First-principles data

Crystal  Case  Method  Remark  Initial-state oxygen 1s core-electron binding energy minus its mean value in the film without defects [eV]  Initial-state contribution to the O 1s binding energy shift, referenced to the same atom with no defect present [eV]
low-density non-crystalline InGaZnO₄ (mass density 5.24 g/cm³)  O atom (bonded to 2 In and 1 Ga; 3.81 Å from the defect) at an O vacancy holding one H (charge -1; as H on metal; the missing O was bonded to 1 In, 1 Ga and 1 Zn; nearest metals In at 1.5 Å, Ga at 1.7 Å, Zn at 1.9 Å, Zn at 3.4 Å and Zn at 3.4 Å)  DFT (r2SCAN)  not checked against measurements; a learned potential made the glass; metals trap two of the electrons, and in HSE06 such forms are almost never as stable as charge +1; without the cell's charged background, about 0.2 eV higher per unit of positive charge; with the core hole its sign may differ  -0.09  -0.04